At the hybrid DFT (HSE06) level, a tellurium-for-arsenic substitution (TeAs) (site 7 of 7) in triclinic Ga2In5As7 (space group No. 1) (substitution level 1/14) shows a computed largest energy gap near the Fermi level of 0.367 eV and a computed energy gap between occupied and unoccupied states of 0.000 eV.

According to MACE-MPA-0 (machine-learned potential), Ti3Co2IrRh3Al3 (space group Imm2) (remark: doubtful: it relaxed to a cell whose proportions differ from the given one's by over 8%) has a ΔEf of -0.86 eV per atom.

According to SevenNet-0+D3(BJ) (machine-learned potential), Ba4SnGe3O12 (space group P1) has a Hill shear modulus of 20.99 GPa, an aggregate Young's modulus Y (VRH) of 55.21 GPa, a maximum zone-centre vibrational frequency of the computational cell of 745.3 cm^-1, an enthalpy of mixing ΔH_mix from the P212121 end members BaGeO3 and BaSnO3 of 13.79 meV/atom, a polycrystalline Poisson's ratio ν (Hill average) of 0.315 and a longitudinal wave velocity of the polycrystalline aggregate of 3.913 km s⁻¹.

At the hybrid DFT (HSE06) level, a sheet of Mg2MnCl6 (space group C2/m) (1 layer) (remark: doubtful: it includes the strain energy of another functional's geometry) shows a ΔEf of -1.88 eV per atom.

At the WC level, tetragonal AgCu2LiCl4 (space group No. 82) (remark: doubtful: it includes the strain energy of another functional's geometry) shows an enthalpy of mixing ΔH_mix from the I-42m end members LiAg3Cl4 and LiCu3Cl4 of 3.476 meV/atom.

At the DFT (r2SCAN) level, cubic PbScBa2O6 (space group No. 225) shows an average DOS within approximately ±0.4 eV of the Fermi level of 0.729 states/eV per atom.

At the SOGGA level, the (0001) face of rhombohedral Mo2V3Nb2 (space group No. 166) (t_film = 12.5 Å) (remark: doubtful: it includes the strain energy of another functional's geometry) shows a γ_surf of 3.13 J/m².

At the DFT (r2SCAN) level, tetragonal Cu4RbSe3 (space group No. 123) shows a lattice constant a of 4.009 angstrom and a unit-cell parameter c of 10.02 angstrom.

According to DFT (PBEsol), the (101) face of tetragonal Mn5MoV4 (space group No. 123) (t_film = 11.2 Å) (remark: doubtful: the cell isn't fully relaxed) has a work function of 4.02 eV.

At the HISS level, the neutral rhodium vacancy (VRh) in tetragonal Bi2RhY (space group No. 129) (32-site supercell) shows an average DOS within approximately ±0.4 eV of the Fermi level of 0.478 states/eV per atom.

At the DFT-LDA level, the (010) surface of MgF2 (space group Pbcn) (11.1 Å film) shows a conduction band minimum below the vacuum level of 2.53 eV.

At the TASK level, monoclinic Bi2MgO4 (space group No. 12) shows a computed VBM–CBM gap of 3.68 eV.

According to hybrid DFT (HSE06), monoclinic Al2In2CaSrTe4Se4 (space group No. 3) has a mean atomic volume of 31.4 A^3/atom.

At the HSE12 level, monoclinic Cu6Ag6Ru3Co (space group No. 6) shows a net magnetic moment μ of 0.43 μB per atom.

At the DFT (PBEsol) level, Pb substituting for In in Zr2AgIn (space group I4/mmm) (1 in 8) shows an average DOS within approximately ±0.4 eV of the Fermi level of 0.920 states/eV per atom.

At the DFT (PBEsol) level, a (110)-cut slab of AgAuHf (approximately 8 Å thick, with Cu on the outermost Ag sites) shows a work function of 4.36 eV.